{"formula": "Tl2SeO3", "sg": "Cm", "xc": "DD-r2SCANH with spin-orbit coupling", "computed band gap [eV]": 4.4}
{"formula": "HfZr5", "sg": "#189", "xc": "r2SCAN meta-GGA", "computed band gap [eV]": 0.0}
{"formula": "In(H2PO2)3", "sg": "#148", "xc": "HSE06 hybrid DFT", "computed band gap [eV]": 6.4}
{"formula": "KAsS2", "sg": "#7", "xc": "HSE06 hybrid DFT", "computed band gap [eV]": 2.4}